Simulation summary

| Crystal | Space group | Method | Drude plasma energy ħΩ_p [eV] | RMS Fermi velocity [×10⁵ m/s] | ρ0 × λ [×10⁻¹⁶ Ω m²] | Minimum plasma frequency [eV] | Maximum plasma energy ħω_p [eV] | ρλ along the most favorable axis [×10⁻¹⁶ Ω m²] |
|---|---|---|---|---|---|---|---|---|
| PdSnAs | P21/c | r²SCAN | 2.68 | 5.83 | 42.0 | 2.24 | 3.40 | 26.4 |
| Sr2Pt2Al | Immm | r²SCAN | 3.90 | 6.03 | 22.0 | 2.06 | 5.52 | 12.3 |